FeNi₃Ac₄O₁₂ [P1̄] was studied in r²SCAN+U, where its EFG Vzz (Fe) equals 0.55 ×10²¹ V/m² and its asymmetry parameter η of the Fe EFG tensor equals 0.03.
Bi₅Pd₆Ca₃ [Immm] was studied in r2SCAN, where its DOS at EF with SOC equals 0.43 per eV per atom.
Within r2SCAN, RhCrV [P4/nmm] is found to have an absolute value of the nuclear quadrupole coupling constant of chromium of 3.02 MHz, a highest pure quadrupole resonance frequency of chromium of 1.51 MHz, an EFG Vzz (Rh) of -2.40 ×10²¹ V/m² and an asymmetry parameter η of the Rh EFG tensor of 0.00.
Ga₇Au₄Ca₃ [C2/m] was studied in r2SCAN, where its Re εr at 633 nm wavelength equals -16 and its imaginary dielectric function ε2(633 nm) equals 23.
Within r²SCAN+U, CaFeS₂O₈ [C2/m] is found to have an EFG Vzz (Ca) of -3.62 ×10²¹ V/m², an asymmetry parameter η of the Ca EFG tensor of 0.04, an absolute value of the nuclear quadrupole coupling constant of calcium of 3.57 MHz, a highest pure quadrupole resonance frequency of calcium of 0.765 MHz, an EFG Vzz (Fe) of 20.7 ×10²¹ V/m² and an asymmetry parameter η of the Fe EFG tensor of 0.45.
Rh₅FeTi₂B₂ [P4/mbm] was studied in r2SCAN, where its total magnetic moment per atom equals 0.37 μB per atom. Experimentally, Rh5FeTi2B2 (P4/mbm) has a saturation moment per atom of 0.23 μB (5 K, at 7 T).
Within r²SCAN+U, NbFe₂MgO₆ [P1] is found to have an effective mass of electrons of 8.00 m_0.
Within r²SCAN+U, CrIn₂F₄ [I4/mmm] is found to have a ⟨V_Bader⟩(In) of 28.4 Å³, a ⟨V_Bader⟩(Cr) of 9.1 Å³ and a ⟨V_Bader⟩(F) of 14.0 Å³.
Within r²SCAN+U, NaTl2V3F12 [R-3m] is found to have a total magnetic moment per atom of 0.33 μB per atom.
Within r2SCAN, Sr2Ga2Al [C2/m] is found to have an enthalpy of formation of -0.46 eV/atom.
PtNiZr₂ [P2₁/m] was studied in r2SCAN, where its cell volume per atom equals 17.9 A^3/atom.
Within r2SCAN, VIrO₅ [C2/c] is found to have an elastic stiffness C46 of -8.3 GPa.